Relaxed structures from a DFT study of these cases:
- a 2-atom Mo cluster on bare monoclinic ZrO2(-111)
- a single Mo adatom on bare monoclinic ZrO2(-111)
- a 3-atom Mo cluster on bare monoclinic ZrO2(-111)
- a 4-atom Mo cluster on bare monoclinic ZrO2(-111)
- a 5-atom Mo cluster on bare monoclinic ZrO2(-111)
- a 6-atom Mo cluster on bare monoclinic ZrO2(-111)

They can include metastable forms and reference structures, such as a clean host or a free molecule. Learned potentials proposed many of the starting structures, and made any amorphous part.

A slab (Mo3O72Zr36), relaxed in r2SCAN+rVV10 with the first 36 atoms held:
111
Lattice="11.9703 0 0 -4.9808 11.1149 0 0 0 27.3" pbc="T T F"
O 8.003 3.232 2
O 2.352 6.937 2
O -3.298 10.642 2
O 10.682 0.442 2.446
O 5.032 4.147 2.446
O -0.619 7.852 2.446
O 4.436 0.532 2.537
O -1.214 4.237 2.537
O 5.106 7.942 2.537
O 8.232 0.659 2.926
Zr 9.528 2.347 2.899
O 2.582 4.364 2.926
Zr 3.877 6.052 2.899
O -3.069 8.069 2.926
Zr -1.773 9.757 2.899
O 1.8 2.027 3.142
O 8.12 5.732 3.142
O 2.47 9.437 3.142
Zr 3.832 2.599 3.155
Zr -1.819 6.304 3.155
Zr 4.501 10.009 3.155
Zr 6.307 0.128 3.431
Zr 0.589 0.353 3.428
Zr 0.657 3.833 3.431
Zr 6.909 4.058 3.428
Zr 6.976 7.538 3.431
Zr 1.258 7.762 3.428
O 5.876 2.143 3.948
O 0.226 5.848 3.948
O 6.546 9.553 3.948
O -0.562 2.257 4.149
O 5.758 5.962 4.149
O 0.108 9.667 4.149
O 8.593 3.098 4.498
O 2.943 6.803 4.498
O -2.708 10.508 4.498
O 3.771 2.939 5.146
O -1.88 6.663 5.143
O 4.432 10.36 5.128
O 6.687 0.219 5.508
O 1.048 3.909 5.519
O 7.354 7.594 5.512
O 0.242 0.316 5.734
O 6.572 4.016 5.736
O 0.915 7.712 5.736
Zr -0.116 5.778 6.046
Zr 5.533 2.063 6.051
Zr 6.23 9.478 6.059
O 4.252 0.474 6.244
O -1.396 4.177 6.201
Zr -0.273 2.284 6.297
Zr 6.033 5.992 6.293
O 4.931 7.876 6.255
Zr 0.4 9.704 6.29
Zr 8.625 3.607 6.494
Zr 2.964 7.312 6.509
Zr -2.699 10.983 6.547
O 9.734 1.742 6.601
O 4.069 5.423 6.566
O -1.536 9.129 6.603
Zr 8.448 0.13 6.742
Zr 2.797 3.826 6.763
Zr -2.856 7.579 6.778
O 1.788 1.866 7.108
O 8.103 5.603 7.099
O 2.448 9.3 7.075
O -3.988 9.388 7.228
O 7.3 1.991 7.296
O 1.646 5.685 7.303
O 5.207 10.404 7.616
O 4.593 2.983 7.674
O -1.08 6.642 7.665
O -0.241 2.805 8.324
O 0.427 10.217 8.315
O 6.023 6.349 8.357
O 8.901 3.667 8.648
O 3.279 7.33 8.652
O -2.392 10.988 8.736
O 8.113 0.061 8.862
O 2.469 3.757 8.865
O -3.167 7.477 8.884
Zr 7.81 5.502 9.287
Zr 1.444 1.798 9.388
Zr 7.697 2.082 9.373
Zr 2.04 5.756 9.38
Zr 2.078 9.265 9.393
O 6.307 8.883 9.533
O 0.146 0.176 9.578
Zr -1.102 6.956 9.646
Zr -3.675 9.475 9.599
Zr 5.151 10.695 9.609
Zr 4.523 3.34 9.652
O 0.928 7.555 9.662
O 6.585 3.903 9.769
O 5.77 1.569 9.852
Zr -1.168 3.511 9.933
O 0.123 5.22 9.916
Zr 5.064 7.285 9.86
Zr -0.497 11.031 9.892
O 9.55 1.689 10.266
O 3.34 1.8 10.347
O 3.912 5.379 10.298
O -1.462 8.949 10.333
O -2.361 5.431 10.389
O 3.956 9.142 10.372
O 0.353 2.633 10.826
O 1.03 10.129 10.819
O 6.734 6.476 10.872
Mo 7.862 7.596 12.13
Mo -2.515 9.351 12.069
Mo 7.252 9.576 12.903

A slab (Mo3O72Zr36), relaxed in r2SCAN+rVV10 with the first 36 atoms held:
111
Lattice="11.9703 0 0 -4.9808 11.1149 0 0 0 27.3" pbc="T T F"
O 8.003 3.232 2
O 2.352 6.937 2
O -3.298 10.642 2
O 10.682 0.442 2.446
O 5.032 4.147 2.446
O -0.619 7.852 2.446
O 4.436 0.532 2.537
O -1.214 4.237 2.537
O 5.106 7.942 2.537
O 8.232 0.659 2.926
Zr 9.528 2.347 2.899
O 2.582 4.364 2.926
Zr 3.877 6.052 2.899
O -3.069 8.069 2.926
Zr -1.773 9.757 2.899
O 1.8 2.027 3.142
O 8.12 5.732 3.142
O 2.47 9.437 3.142
Zr 3.832 2.599 3.155
Zr -1.819 6.304 3.155
Zr 4.501 10.009 3.155
Zr 6.307 0.128 3.431
Zr 0.589 0.353 3.428
Zr 0.657 3.833 3.431
Zr 6.909 4.058 3.428
Zr 6.976 7.538 3.431
Zr 1.258 7.762 3.428
O 5.876 2.143 3.948
O 0.226 5.848 3.948
O 6.546 9.553 3.948
O -0.562 2.257 4.149
O 5.758 5.962 4.149
O 0.108 9.667 4.149
O 8.593 3.098 4.498
O 2.943 6.803 4.498
O -2.708 10.508 4.498
O 3.769 2.965 5.143
O -1.885 6.663 5.133
O 4.452 10.363 5.138
O 6.693 0.214 5.503
O 1.041 3.897 5.522
O 7.371 7.629 5.514
O 0.253 0.309 5.738
O 6.561 4.01 5.738
O 0.907 7.727 5.731
Zr 5.53 2.074 6.044
Zr -0.107 5.782 6.08
Zr 6.221 9.468 6.051
O 4.247 0.473 6.188
O -1.392 4.161 6.242
O 4.922 7.888 6.195
Zr -0.274 2.291 6.301
Zr 6.049 6.009 6.29
Zr 0.384 9.706 6.284
Zr 8.611 3.604 6.505
Zr 2.958 7.291 6.503
Zr -2.683 11.024 6.512
O 9.725 1.718 6.567
O 4.105 5.431 6.611
O -1.556 9.151 6.629
Zr 8.461 0.139 6.728
Zr 2.793 3.857 6.779
Zr -2.823 7.522 6.779
O 1.775 1.897 7.115
O 8.092 5.593 7.082
O 2.448 9.305 7.05
O 7.278 1.958 7.294
O 1.665 5.702 7.26
O -3.994 9.403 7.312
O -1.126 6.627 7.645
O 4.564 2.921 7.678
O 5.259 10.374 7.673
O 6.08 6.555 8.305
O 0.456 10.269 8.325
O -0.316 2.63 8.366
O 8.873 3.58 8.619
O 3.295 7.43 8.653
O -2.38 11.082 8.667
O 8.132 0.037 8.845
O 2.468 3.745 8.88
O -3.187 7.468 8.906
Zr 2.209 9.246 9.255
Zr 1.467 1.853 9.378
Zr 7.646 2.028 9.372
Zr 7.709 5.532 9.356
Zr -3.61 9.499 9.385
Zr 2.124 5.816 9.479
O 0.792 7.622 9.484
O 6.543 3.831 9.645
O 0.048 5.141 9.635
Zr 4.512 3.288 9.655
Zr -1.213 6.973 9.743
Zr 5.218 10.722 9.654
O 0.262 0.207 9.796
Zr -1.332 3.492 9.874
Zr 5.142 7.266 9.929
O 6.439 8.969 9.871
Zr -0.523 10.909 9.921
O 5.782 1.462 9.982
O 4.1 5.315 10.14
O 9.528 1.661 10.303
O 9.557 5.342 10.3
O -1.768 9.138 10.291
O 3.309 1.727 10.391
O 4.006 9.222 10.385
O 6.682 6.389 10.808
O 0.397 2.868 10.905
O 1.002 9.824 10.865
Mo 0.709 4.885 11.575
Mo 1.173 7.721 11.579
Mo -0.343 6.581 12.615

A slab (Mo3O72Zr36), relaxed in r2SCAN+rVV10 with the first 36 atoms held:
111
Lattice="11.9703 0 0 -4.9808 11.1149 0 0 0 27.3" pbc="T T F"
O 8.003 3.232 2
O 2.352 6.937 2
O -3.298 10.642 2
O 10.682 0.442 2.446
O 5.032 4.147 2.446
O -0.619 7.852 2.446
O 4.436 0.532 2.537
O -1.214 4.237 2.537
O 5.106 7.942 2.537
O 8.232 0.659 2.926
Zr 9.528 2.347 2.899
O 2.582 4.364 2.926
Zr 3.877 6.052 2.899
O -3.069 8.069 2.926
Zr -1.773 9.757 2.899
O 1.8 2.027 3.142
O 8.12 5.732 3.142
O 2.47 9.437 3.142
Zr 3.832 2.599 3.155
Zr -1.819 6.304 3.155
Zr 4.501 10.009 3.155
Zr 6.307 0.128 3.431
Zr 0.589 0.353 3.428
Zr 0.657 3.833 3.431
Zr 6.909 4.058 3.428
Zr 6.976 7.538 3.431
Zr 1.258 7.762 3.428
O 5.876 2.143 3.948
O 0.226 5.848 3.948
O 6.546 9.553 3.948
O -0.562 2.257 4.149
O 5.758 5.962 4.149
O 0.108 9.667 4.149
O 8.593 3.098 4.498
O 2.943 6.803 4.498
O -2.708 10.508 4.498
O 3.765 2.951 5.13
O -1.877 6.655 5.141
O 4.443 10.359 5.14
O 6.691 0.211 5.516
O 1.038 3.912 5.513
O 7.366 7.629 5.514
O 0.237 0.295 5.726
O 6.564 4.012 5.742
O 0.909 7.715 5.738
Zr 5.53 2.078 6.05
Zr -0.092 5.771 6.059
Zr 6.205 9.475 6.052
O 4.255 0.457 6.211
O -1.39 4.171 6.234
O 4.916 7.888 6.215
Zr -0.295 2.287 6.27
Zr 6.052 6.007 6.304
Zr 0.394 9.696 6.296
Zr 8.613 3.608 6.522
Zr 2.955 7.3 6.528
Zr -2.674 10.995 6.49
O 9.727 1.716 6.578
O 4.105 5.441 6.602
O -1.567 9.128 6.604
Zr 8.443 0.126 6.754
Zr 2.811 3.867 6.765
Zr -2.856 7.518 6.767
O 1.751 1.873 7.05
O 8.114 5.586 7.082
O 2.445 9.301 7.078
O 7.294 1.988 7.304
O 1.658 5.692 7.295
O -3.997 9.397 7.309
O 4.531 2.921 7.634
O -1.094 6.653 7.662
O 5.244 10.368 7.674
O -0.306 2.689 8.344
O 6.144 6.583 8.298
O 0.402 10.147 8.344
O 8.934 3.618 8.666
O 3.235 7.38 8.686
O -2.386 11.097 8.661
O 2.42 3.703 8.829
O 8.108 0.062 8.854
O -3.179 7.464 8.886
Zr 1.437 1.77 9.205
Zr 7.686 2.057 9.383
Zr 7.697 5.563 9.426
Zr 2.112 9.212 9.374
Zr -3.608 9.482 9.38
Zr 2.063 5.751 9.506
Zr -1.14 6.978 9.642
O 0.233 0.196 9.696
Zr 4.536 3.248 9.666
O 6.581 3.835 9.677
O 0.871 7.548 9.667
Zr 5.182 10.757 9.65
O 0.063 5.197 9.782
O 4.183 5.323 9.846
O 5.728 1.486 9.862
Zr -1.214 3.562 9.907
Zr 5.1 7.368 9.871
O 6.461 8.983 9.914
Zr -0.49 10.886 9.967
O 9.567 1.67 10.302
O -1.749 9.085 10.282
O 3.999 9.237 10.333
O -2.363 5.434 10.375
O 3.178 1.737 10.534
O 1.026 10.034 10.838
O 0.461 2.76 10.864
O 6.541 6.335 10.855
Mo 2.316 3.331 11.664
Mo 4 5.203 11.979
Mo 3.102 3.986 13.6

A slab (Mo3O72Zr36, net moment 2 μB), relaxed in r2SCAN+rVV10 with the first 36 atoms held:
111
Lattice="11.9703 0 0 -4.9808 11.1149 0 0 0 27.3" pbc="T T F"
O 8.003 3.232 2
O 2.352 6.937 2
O -3.298 10.642 2
O 10.682 0.442 2.446
O 5.032 4.147 2.446
O -0.619 7.852 2.446
O 4.436 0.532 2.537
O -1.214 4.237 2.537
O 5.106 7.942 2.537
O 8.232 0.659 2.926
Zr 9.528 2.347 2.899
O 2.582 4.364 2.926
Zr 3.877 6.052 2.899
O -3.069 8.069 2.926
Zr -1.773 9.757 2.899
O 1.8 2.027 3.142
O 8.12 5.732 3.142
O 2.47 9.437 3.142
Zr 3.832 2.599 3.155
Zr -1.819 6.304 3.155
Zr 4.501 10.009 3.155
Zr 6.307 0.128 3.431
Zr 0.589 0.353 3.428
Zr 0.657 3.833 3.431
Zr 6.909 4.058 3.428
Zr 6.976 7.538 3.431
Zr 1.258 7.762 3.428
O 5.876 2.143 3.948
O 0.226 5.848 3.948
O 6.546 9.553 3.948
O -0.562 2.257 4.149
O 5.758 5.962 4.149
O 0.108 9.667 4.149
O 8.593 3.098 4.498
O 2.943 6.803 4.498
O -2.708 10.508 4.498
O 3.771 2.957 5.142
O -1.872 6.679 5.128
O 4.45 10.366 5.134
O 6.691 0.22 5.507
O 1.049 3.91 5.513
O 7.359 7.631 5.516
O 0.248 0.309 5.738
O 6.562 4.016 5.743
O 0.901 7.711 5.736
Zr 5.536 2.079 6.045
Zr 6.212 9.478 6.047
Zr -0.1 5.771 6.054
O 4.248 0.468 6.186
O -1.402 4.174 6.165
O 4.928 7.879 6.233
Zr -0.272 2.298 6.285
Zr 6.041 6.006 6.335
Zr 0.38 9.7 6.269
Zr 8.618 3.626 6.512
Zr 2.967 7.276 6.516
Zr -2.679 11.024 6.523
O 9.746 1.73 6.611
O 4.087 5.418 6.585
O -1.553 9.131 6.629
Zr 8.455 0.153 6.729
Zr -2.855 7.533 6.744
Zr 2.793 3.846 6.779
O 2.449 9.295 7.031
O 1.784 1.889 7.094
O 8.1 5.61 7.069
O 7.295 1.994 7.289
O 1.652 5.689 7.285
O -4.005 9.401 7.304
O -1.151 6.584 7.648
O 4.57 2.929 7.678
O 5.236 10.362 7.657
O -0.234 2.869 8.295
O 0.441 10.266 8.307
O 6.022 6.405 8.374
O 8.908 3.639 8.647
O 3.315 7.351 8.676
O -2.354 11.034 8.672
O 8.122 0.065 8.814
O 2.486 3.788 8.879
O -3.194 7.487 8.859
Zr 2.118 9.208 9.202
O 0.816 7.619 9.325
Zr 1.458 1.879 9.373
Zr 7.698 2.062 9.366
Zr 7.733 5.538 9.376
Zr -3.607 9.489 9.377
Zr 2.035 5.822 9.474
O 0.233 0.211 9.577
Zr -1.158 7.017 9.616
Zr 5.205 10.794 9.618
Zr 4.54 3.238 9.667
O 6.561 3.833 9.725
O 5.797 1.473 9.938
Zr -1.175 3.594 9.894
O 0.121 5.293 9.919
Zr -0.484 10.91 9.933
O 6.417 9.025 9.96
Zr 5.172 7.336 10.067
O 9.579 1.67 10.254
O -2.33 5.45 10.336
O -1.73 9.075 10.29
O 3.331 1.706 10.37
O 3.925 5.164 10.449
O 3.925 9.306 10.391
O 0.35 2.689 10.795
O 6.766 6.418 10.835
O 1.094 9.927 10.838
Mo 2.828 8.525 12.035
Mo 3.427 6.351 12.133
Mo 4.329 8.048 13.581

A slab (Mo3O72Zr36), relaxed in PBEsol with the first 36 atoms held:
111
Lattice="11.9703 0 0 -4.9808 11.1149 0 0 0 27.3" pbc="T T F"
O 8.003 3.232 2
O 2.352 6.937 2
O -3.298 10.642 2
O 10.682 0.442 2.446
O 5.032 4.147 2.446
O -0.619 7.852 2.446
O 4.436 0.532 2.537
O -1.214 4.237 2.537
O 5.106 7.942 2.537
O 8.232 0.659 2.926
Zr 9.528 2.347 2.899
O 2.582 4.364 2.926
Zr 3.877 6.052 2.899
O -3.069 8.069 2.926
Zr -1.773 9.757 2.899
O 1.8 2.027 3.142
O 8.12 5.732 3.142
O 2.47 9.437 3.142
Zr 3.832 2.599 3.155
Zr -1.819 6.304 3.155
Zr 4.501 10.009 3.155
Zr 6.307 0.128 3.431
Zr 0.589 0.353 3.428
Zr 0.657 3.833 3.431
Zr 6.909 4.058 3.428
Zr 6.976 7.538 3.431
Zr 1.258 7.762 3.428
O 5.876 2.143 3.948
O 0.226 5.848 3.948
O 6.546 9.553 3.948
O -0.562 2.257 4.149
O 5.758 5.962 4.149
O 0.108 9.667 4.149
O 8.593 3.098 4.498
O 2.943 6.803 4.498
O -2.708 10.508 4.498
O 3.767 2.955 5.137
O -1.888 6.654 5.123
O 4.448 10.357 5.133
O 6.688 0.212 5.498
O 1.036 3.895 5.516
O 7.364 7.629 5.504
O 0.253 0.309 5.728
O 6.562 4.004 5.729
O 0.907 7.725 5.718
Zr 5.527 2.067 6.031
Zr 6.214 9.463 6.036
Zr -0.11 5.774 6.062
O 4.247 0.468 6.189
O -1.394 4.157 6.242
O 4.921 7.886 6.192
Zr -0.273 2.293 6.3
Zr 6.05 6.006 6.274
Zr 0.384 9.705 6.272
Zr 8.607 3.599 6.501
Zr 2.952 7.287 6.493
Zr -2.689 11.022 6.501
O 9.722 1.716 6.557
O 4.106 5.43 6.595
O -1.56 9.152 6.611
Zr 8.46 0.141 6.723
Zr 2.796 3.861 6.769
Zr -2.829 7.528 6.762
O 2.44 9.301 7.039
O 1.772 1.895 7.104
O 8.085 5.591 7.064
O 1.671 5.7 7.232
O 7.28 1.952 7.283
O -3.996 9.405 7.291
O -1.134 6.641 7.609
O 4.568 2.93 7.656
O 5.254 10.377 7.654
O 6.075 6.542 8.287
O 0.45 10.251 8.317
O -0.319 2.616 8.36
O 8.856 3.588 8.616
O 3.29 7.429 8.636
O -2.382 11.077 8.652
O 8.123 0.023 8.831
O 2.468 3.74 8.857
O -3.2 7.467 8.876
Zr 2.215 9.228 9.234
Zr 1.46 1.85 9.35
Zr 7.699 5.516 9.329
Zr 7.646 2.021 9.355
O 0.787 7.598 9.443
Zr -3.62 9.5 9.358
O 0.019 5.128 9.528
Zr 2.111 5.81 9.452
Zr 4.508 3.277 9.628
O 6.535 3.813 9.643
Zr 5.213 10.714 9.629
Zr -1.234 6.97 9.689
O 0.258 0.201 9.782
Zr -1.336 3.5 9.872
Zr 5.141 7.252 9.9
O 6.433 8.966 9.854
Zr -0.537 10.897 9.892
O 5.786 1.434 9.968
O 4.1 5.307 10.102
O 9.523 1.648 10.273
O 9.546 5.359 10.273
O -1.783 9.132 10.256
O 3.315 1.716 10.351
O 4.005 9.211 10.359
O 6.669 6.371 10.78
O 0.437 2.899 10.882
O 0.972 9.748 10.855
Mo 0.658 4.909 11.45
Mo 1.134 7.688 11.519
Mo -0.427 6.596 12.509

A slab (Mo3O72Zr36), relaxed in rev-vdW-DF2 with the first 36 atoms held:
111
Lattice="11.9703 0 0 -4.9808 11.1149 0 0 0 27.3" pbc="T T F"
O 8.003 3.232 2
O 2.352 6.937 2
O -3.298 10.642 2
O 10.682 0.442 2.446
O 5.032 4.147 2.446
O -0.619 7.852 2.446
O 4.436 0.532 2.537
O -1.214 4.237 2.537
O 5.106 7.942 2.537
O 8.232 0.659 2.926
Zr 9.528 2.347 2.899
O 2.582 4.364 2.926
Zr 3.877 6.052 2.899
O -3.069 8.069 2.926
Zr -1.773 9.757 2.899
O 1.8 2.027 3.142
O 8.12 5.732 3.142
O 2.47 9.437 3.142
Zr 3.832 2.599 3.155
Zr -1.819 6.304 3.155
Zr 4.501 10.009 3.155
Zr 6.307 0.128 3.431
Zr 0.589 0.353 3.428
Zr 0.657 3.833 3.431
Zr 6.909 4.058 3.428
Zr 6.976 7.538 3.431
Zr 1.258 7.762 3.428
O 5.876 2.143 3.948
O 0.226 5.848 3.948
O 6.546 9.553 3.948
O -0.562 2.257 4.149
O 5.758 5.962 4.149
O 0.108 9.667 4.149
O 8.593 3.098 4.498
O 2.943 6.803 4.498
O -2.708 10.508 4.498
O -1.89 6.66 5.14
O 4.445 10.36 5.148
O 3.765 2.961 5.153
O 6.695 0.214 5.513
O 1.042 3.897 5.531
O 7.37 7.631 5.52
O 0.904 7.724 5.74
O 0.249 0.307 5.75
O 6.558 4.004 5.752
Zr 5.529 2.072 6.053
Zr -0.108 5.777 6.085
Zr 6.216 9.468 6.059
O 4.245 0.468 6.205
O 4.918 7.885 6.213
Zr -0.273 2.293 6.324
O -1.396 4.157 6.259
Zr 6.05 6.008 6.302
Zr 0.385 9.707 6.296
Zr 8.606 3.594 6.524
Zr 2.951 7.281 6.517
Zr -2.69 11.018 6.524
O 9.722 1.712 6.577
O 4.105 5.424 6.622
O -1.56 9.148 6.636
Zr 8.459 0.133 6.753
Zr 2.792 3.851 6.801
Zr -2.83 7.52 6.791
O 1.776 1.892 7.13
O 8.088 5.589 7.095
O 2.442 9.298 7.072
O 7.274 1.948 7.323
O 1.662 5.695 7.277
O -4.003 9.399 7.331
O 4.57 2.916 7.703
O -1.128 6.631 7.656
O 5.259 10.368 7.7
O 6.069 6.535 8.332
O -0.322 2.611 8.401
O 0.443 10.248 8.359
O 8.871 3.585 8.652
O 3.293 7.426 8.678
O -2.379 11.075 8.69
O 8.124 0.02 8.878
O 2.465 3.734 8.908
O -3.198 7.461 8.924
Zr 2.208 9.227 9.283
Zr 1.459 1.846 9.407
Zr 7.646 2.019 9.409
Zr 7.703 5.518 9.384
Zr -3.622 9.495 9.412
Zr 2.103 5.806 9.513
O 0.787 7.6 9.505
O 0.02 5.123 9.603
Zr 4.507 3.272 9.69
O 6.536 3.815 9.692
Zr -1.23 6.967 9.749
Zr 5.209 10.709 9.691
O 0.256 0.197 9.847
Zr -1.335 3.493 9.936
O 6.43 8.956 9.908
O 5.789 1.432 10.033
Zr 5.135 7.245 9.966
Zr -0.538 10.895 9.957
O 4.097 5.302 10.179
O -1.787 9.127 10.331
O 9.517 1.645 10.353
O 3.309 1.708 10.432
O 9.545 5.354 10.353
O 3.993 9.204 10.437
O 0.44 2.878 10.95
O 6.678 6.37 10.85
O 0.979 9.76 10.921
Mo 0.668 4.9 11.549
Mo 1.147 7.688 11.619
Mo -0.419 6.593 12.618

A slab (Mo3O72Zr36, net moment 2 μB), relaxed in PBEsol with the first 36 atoms held:
111
Lattice="11.9703 0 0 -4.9808 11.1149 0 0 0 27.3" pbc="T T F"
O 8.003 3.232 2
O 2.352 6.937 2
O -3.298 10.642 2
O 10.682 0.442 2.446
O 5.032 4.147 2.446
O -0.619 7.852 2.446
O 4.436 0.532 2.537
O -1.214 4.237 2.537
O 5.106 7.942 2.537
O 8.232 0.659 2.926
Zr 9.528 2.347 2.899
O 2.582 4.364 2.926
Zr 3.877 6.052 2.899
O -3.069 8.069 2.926
Zr -1.773 9.757 2.899
O 1.8 2.027 3.142
O 8.12 5.732 3.142
O 2.47 9.437 3.142
Zr 3.832 2.599 3.155
Zr -1.819 6.304 3.155
Zr 4.501 10.009 3.155
Zr 6.307 0.128 3.431
Zr 0.589 0.353 3.428
Zr 0.657 3.833 3.431
Zr 6.909 4.058 3.428
Zr 6.976 7.538 3.431
Zr 1.258 7.762 3.428
O 5.876 2.143 3.948
O 0.226 5.848 3.948
O 6.546 9.553 3.948
O -0.562 2.257 4.149
O 5.758 5.962 4.149
O 0.108 9.667 4.149
O 8.593 3.098 4.498
O 2.943 6.803 4.498
O -2.708 10.508 4.498
O 3.763 2.943 5.125
O -1.879 6.649 5.134
O 4.439 10.352 5.135
O 6.686 0.21 5.51
O 1.034 3.911 5.505
O 7.362 7.629 5.506
O 0.237 0.293 5.715
O 6.565 4.009 5.731
O 0.91 7.712 5.728
Zr 5.524 2.072 6.039
Zr -0.096 5.763 6.044
Zr 6.199 9.469 6.037
O 4.252 0.455 6.209
O -1.394 4.168 6.226
O 4.915 7.884 6.212
Zr -0.294 2.288 6.258
Zr 6.054 6.007 6.289
Zr 0.395 9.695 6.283
Zr 8.606 3.605 6.512
Zr 2.95 7.294 6.522
Zr -2.68 10.993 6.482
O 9.725 1.716 6.567
O 4.104 5.441 6.59
O -1.567 9.128 6.592
Zr 8.442 0.13 6.748
Zr 2.812 3.871 6.757
Zr -2.856 7.523 6.758
O 1.745 1.871 7.038
O 8.107 5.587 7.069
O 2.441 9.297 7.068
O 7.293 1.985 7.29
O 1.657 5.688 7.279
O -3.997 9.395 7.29
O 4.534 2.931 7.621
O -1.098 6.656 7.64
O 5.239 10.372 7.652
O -0.311 2.695 8.323
O 6.131 6.565 8.282
O 0.403 10.145 8.324
O 8.92 3.617 8.65
O -2.395 11.094 8.646
O 3.233 7.371 8.672
O 8.102 0.057 8.838
O 2.419 3.699 8.809
O -3.185 7.464 8.864
Zr 1.432 1.765 9.186
Zr 2.11 9.2 9.348
Zr 7.683 2.058 9.362
Zr 7.694 5.553 9.396
Zr -3.608 9.485 9.354
Zr 2.047 5.749 9.481
Zr 4.529 3.243 9.649
Zr -1.15 6.974 9.613
O 0.865 7.542 9.646
Zr 5.175 10.752 9.621
O 0.224 0.193 9.673
O 6.577 3.83 9.68
O 5.723 1.484 9.847
O 0.052 5.199 9.759
Zr 5.111 7.366 9.845
Zr -1.217 3.56 9.879
O 4.168 5.327 9.87
O 6.457 8.986 9.885
Zr -0.486 10.879 9.937
O -1.751 9.081 10.247
O 9.563 1.666 10.268
O -2.365 5.432 10.335
O 3.998 9.227 10.304
O 3.172 1.737 10.502
O 0.456 2.764 10.829
O 6.555 6.346 10.819
O 1.022 10.023 10.809
Mo 2.308 3.359 11.591
Mo 3.921 5.238 11.962
Mo 3.023 4.009 13.551

A slab (Mo3O72Zr36, net moment 2 μB), relaxed in rev-vdW-DF2 with the first 36 atoms held:
111
Lattice="11.9703 0 0 -4.9808 11.1149 0 0 0 27.3" pbc="T T F"
O 8.003 3.232 2
O 2.352 6.937 2
O -3.298 10.642 2
O 10.682 0.442 2.446
O 5.032 4.147 2.446
O -0.619 7.852 2.446
O 4.436 0.532 2.537
O -1.214 4.237 2.537
O 5.106 7.942 2.537
O 8.232 0.659 2.926
Zr 9.528 2.347 2.899
O 2.582 4.364 2.926
Zr 3.877 6.052 2.899
O -3.069 8.069 2.926
Zr -1.773 9.757 2.899
O 1.8 2.027 3.142
O 8.12 5.732 3.142
O 2.47 9.437 3.142
Zr 3.832 2.599 3.155
Zr -1.819 6.304 3.155
Zr 4.501 10.009 3.155
Zr 6.307 0.128 3.431
Zr 0.589 0.353 3.428
Zr 0.657 3.833 3.431
Zr 6.909 4.058 3.428
Zr 6.976 7.538 3.431
Zr 1.258 7.762 3.428
O 5.876 2.143 3.948
O 0.226 5.848 3.948
O 6.546 9.553 3.948
O -0.562 2.257 4.149
O 5.758 5.962 4.149
O 0.108 9.667 4.149
O 8.593 3.098 4.498
O 2.943 6.803 4.498
O -2.708 10.508 4.498
O 3.762 2.951 5.141
O -1.881 6.655 5.149
O 4.437 10.358 5.15
O 6.693 0.212 5.525
O 1.041 3.913 5.52
O 7.367 7.631 5.521
O 0.234 0.293 5.738
O 6.561 4.008 5.754
O 0.907 7.712 5.751
Zr 5.525 2.076 6.062
Zr -0.095 5.768 6.067
Zr 6.2 9.473 6.059
O 4.25 0.455 6.222
O -1.397 4.169 6.241
O 4.911 7.884 6.228
Zr -0.293 2.29 6.283
Zr 6.054 6.008 6.314
Zr 0.396 9.699 6.311
Zr 8.605 3.6 6.535
Zr 2.948 7.29 6.547
Zr -2.682 10.989 6.502
O 9.724 1.712 6.588
O 4.104 5.434 6.618
O -1.567 9.125 6.613
Zr 8.44 0.121 6.779
Zr 2.81 3.861 6.787
Zr -2.856 7.516 6.785
O 1.75 1.872 7.069
O 8.108 5.586 7.096
O 2.442 9.296 7.1
O 7.286 1.98 7.331
O 1.649 5.683 7.322
O -4.005 9.39 7.329
O 4.536 2.914 7.669
O -1.093 6.647 7.684
O 5.243 10.361 7.699
O 6.121 6.563 8.325
O -0.312 2.689 8.364
O 0.397 10.15 8.371
O 8.928 3.616 8.686
O 3.239 7.366 8.713
O -2.388 11.089 8.677
O 8.103 0.053 8.887
O 2.427 3.699 8.859
O -3.183 7.458 8.909
Zr 1.437 1.764 9.235
Zr 7.677 2.056 9.417
Zr 2.107 9.204 9.407
Zr -3.609 9.479 9.408
Zr 7.7 5.555 9.452
Zr 2.048 5.742 9.54
O 0.226 0.193 9.729
Zr 4.522 3.244 9.713
O 6.569 3.836 9.72
Zr -1.149 6.969 9.673
O 0.863 7.543 9.707
Zr 5.173 10.748 9.684
O 0.053 5.189 9.81
O 5.724 1.485 9.917
Zr -1.223 3.55 9.941
Zr 5.11 7.357 9.91
O 6.457 8.98 9.946
O 4.161 5.326 9.978
Zr -0.498 10.88 10.005
O 9.555 1.666 10.346
O -1.76 9.079 10.327
O -2.367 5.424 10.419
O 3.992 9.221 10.385
O 3.169 1.709 10.568
O 0.457 2.752 10.891
O 6.579 6.357 10.886
O 1.023 10.023 10.88
Mo 2.306 3.332 11.709
Mo 3.896 5.226 12.1
Mo 2.985 3.994 13.693
